the aqueous conversion of [Co(C2H7NO)(H2O)4]³⁺ (octahedral, singlet, ligand bound by 1 alcohol OH and 1 amine N, protonated at coordinated alcohol O) to [Co(C2H7NO)(H2O)5]³⁺ (octahedral, singlet, ligand bound by 1 amine N, protonated at alcohol O), balanced by liquid water; ligand, in any protonation state: ethanolamine by PBE0-D3(BJ)/SMD//B3LYP-D4 with no outer waters (remark: not checked against measurements) → standard free energy change ΔG° at 25 °C 18.4 kJ mol⁻¹
aqueous conversion of [Sn(C2H3N3)(OH)(H2O)2]⁺ (distorted seesaw, singlet, ligand bound by 1 ring N, protonated at ring N) to [Sn(C2H3N3)(OH)(H2O)]⁺ (trigonal pyramidal, singlet, ligand bound by 1 ring N, protonated at ring N), balanced by liquid water; ligand, in any protonation state: 1,2,4-triazole by PBE0-D3(BJ)/SMD//B3LYP-D4 with no outer waters (remark: not checked against measurements) → standard free energy change ΔG° at 25 °C -6.1 kJ mol⁻¹
the aqueous conversion of [MoCl(OH)3(H2O)2] (distorted octahedral, triplet) to [MoCl(OH)3(H2O)] (trigonal bipyramidal, triplet), balanced by liquid water by PBE0-D3(BJ)/SMD//B3LYP-D4 with no outer waters (remark: not checked against measurements) → standard free energy change ΔG° at 25 °C -6.1 kJ mol⁻¹
aqueous conversion of [Ca(C3H2O4)(H2O)7] (square antiprismatic, singlet, ligand bound by 1 carboxyl O) to [Ca(C3H2O4)(H2O)5] (pentagonal bipyramidal, singlet, ligand bound by 2 carboxyl O), balanced by liquid water; ligand, in any protonation state: malonate by LC-ωPBE-D3(BJ)/SMD//B3LYP-D4 with no outer waters (remark: not checked against measurements) → standard free energy change ΔG° at 25 °C -15.6 kJ mol⁻¹
aqueous conversion of [Ge(OH)5]⁻ (trigonal bipyramidal, singlet) to [GeO(OH)3]⁻ (tetrahedral, singlet), balanced with H2O(l) by LC-ωPBE-D3(BJ)/SMD//B3LYP-D4 with no outer waters (remark: not checked against measurements) → standard free energy change ΔG° at 25 °C 8.3 kJ mol⁻¹
the aqueous conversion of [Cd(HPO4)(H2O)5] (octahedral, singlet, ligand bound by 1 phosphoryl O, protonated at phosphoryl O) to [Cd(HPO4)(H2O)6] (pentagonal bipyramidal, singlet, ligand bound by 1 phosphoryl OH, protonated at coordinated phosphoryl O), balanced by liquid water; ligand, in any protonation state: phosphate by ωB97M-V/SMD//B3LYP-D4 with 12 explicit outer waters and a learned potential's vibrations (remark: not checked against measurements; unsure by about 10 kJ/mol) → standard free energy change ΔG° at 25 °C 28.0 kJ mol⁻¹
aqueous conversion of [SbF(OH)2(H2O)] (seesaw, singlet) to [SbF(OH)2(H2O)2] (square pyramidal, singlet), balanced with H2O(l) by r2SCAN-D4/SMD//B3LYP-D4 with no outer waters (remark: not checked against measurements) → standard free energy change ΔG° at 25 °C 10.0 kJ mol⁻¹
the aqueous conversion of [Co(C2H4O7P2)(H2O)3]⁻ (octahedral, quintet, ligand bound by 1 alcohol O and 2 phosphoryl O, protonated at phosphoryl O) to [Co(C2H5O7P2)(OH)(H2O)3]⁻ (octahedral, singlet, ligand bound by 2 phosphoryl O, protonated at alcohol O and phosphoryl O), balanced by liquid water; ligand, in any protonation state: 1-hydroxyethane-1,1-diphosphonate by PBE0-D3(BJ)/SMD//B3LYP-D4 with no outer waters (remark: not checked against measurements; a ligand is largely a radical, so the oxidation state is only formal) → standard free energy change ΔG° at 25 °C 59.6 kJ mol⁻¹
aqueous conversion of [Y(C2H5O7P2)(OH)(H2O)6]⁻ (square antiprismatic, singlet, ligand bound by 1 phosphoryl O, protonated at alcohol O and phosphoryl O) to [Y(C2H5O7P2)(OH)(H2O)4]⁻ (dodecahedral, singlet, ligand bound by 3 phosphoryl O, protonated at alcohol O and phosphoryl O), balanced by liquid water; ligand, in any protonation state: 1-hydroxyethane-1,1-diphosphonate by ωB97M-V/SMD//B3LYP-D4 with 12 explicit outer waters and a learned potential's vibrations (remark: not checked against measurements; unsure by about 10 kJ/mol) → standard free energy change ΔG° at 25 °C 18.0 kJ mol⁻¹
aqueous conversion of [Sn(HPO4)(H2O)3] (distorted seesaw, singlet, ligand bound by 1 phosphoryl O, protonated at phosphoryl O) to [Sn(HPO4)(H2O)2] (trigonal pyramidal, singlet, ligand bound by 1 phosphoryl O, protonated at phosphoryl O), balanced by liquid water; ligand, in any protonation state: phosphate by PBE0-D3(BJ)/SMD//B3LYP-D4 with no outer waters (remark: not checked against measurements) → standard free energy change ΔG° at 25 °C 5.1 kJ mol⁻¹
aqueous conversion of [TaF3(OH)2(H2O)] (octahedral, singlet) to [TaOF3(H2O)2] (octahedral, singlet), balanced with H2O(l) by PBE0-D3(BJ)/SMD//B3LYP-D4 with no outer waters (remark: not checked against measurements) → standard free energy change ΔG° at 25 °C 2.4 kJ mol⁻¹
the aqueous conversion of [WO2Cl(OH)2(H2O)]⁻ (distorted octahedral, singlet) to [WO3Cl]⁻ (tetrahedral, singlet), balanced by liquid water by PBE0-D3(BJ)/SMD//B3LYP-D4 with no outer waters (remark: not checked against measurements) → standard free energy change ΔG° at 25 °C -0.4 kJ mol⁻¹
the aqueous conversion of [CeBr(H2O)8]²⁺ (tricapped trigonal prismatic, doublet) to [CeBr(H2O)7]²⁺ (dodecahedral, doublet), balanced by liquid water by r2SCAN-D4/SMD//B3LYP-D4 with no outer waters (remark: not checked against measurements; Ce's f orbital was held fixed, which can move it by several kJ/mol) → standard free energy change ΔG° at 25 °C 5.9 kJ mol⁻¹
aqueous conversion of [As(C2H4NO2)(OH)5]⁻ (octahedral, singlet, ligand bound by 1 amine N) to [AsO2(C2H4NO2)(OH)]⁻ (tetrahedral, singlet, ligand bound by 1 amine N), balanced by liquid water; ligand, in any protonation state: glycinate by ωB97M-V/SMD//B3LYP-D4 with no outer waters (remark: not checked against measurements) → standard free energy change ΔG° at 25 °C -1.7 kJ mol⁻¹
aqueous conversion of [Ce(SO4)2(OH)(H2O)3]⁻ (distorted dodecahedral, singlet, ligand bound by 4 sulfuryl O) to [Ce(SO4)2(OH)(H2O)3]⁻ (pentagonal bipyramidal, singlet, ligand bound by 3 sulfuryl O), ligand, in any protonation state: sulfate by LC-ωPBE-D3(BJ)/SMD//B3LYP-D4 with no outer waters (remark: not checked against measurements) → standard free energy change ΔG° at 25 °C 7.2 kJ mol⁻¹
aqueous conversion of [VOCl2(OH)(H2O)]⁻ (distorted trigonal bipyramidal, doublet) to [VOCl2(OH)]⁻ (tetrahedral, doublet), balanced with H2O(l) by ωB97M-V/SMD//B3LYP-D4 with no outer waters (remark: not checked against measurements) → standard free energy change ΔG° at 25 °C 17.2 kJ mol⁻¹